DFT results

Task: estimate the PBEsol ΔSCF on r²SCAN+rVV10 geometries result for a surface Ir atom (bonded to 9 Ir, and to Hf of the adsorbate; level with the adsorbate-free surface's top heavy atom; one of 2 alike) beside the adsorbed product of the step HfCl4 → HfCl3* + Cl* on clean (111) surface of iridium (coverage 0.98 per nm²) (remark: its lab check passed, but had no case like this; the product may have lower forms).
Answer: core-level Ir 4f7/2 binding energy (from the Fermi level, calibrated to one measured line) 60.28 eV and core-level Ir 4f7/2 binding-energy shift (relative to the substrate's own line) -0.52 eV